Computed values

- TiNbCo4Al2 [#123]: RPA@PBEsol (remark: doubtful: it includes the strain energy of another functional's geometry) excess enthalpy over a mechanical mixture of Fm-3m TiCo2Al and Fm-3m NbCo2Al 21.82 meV/atom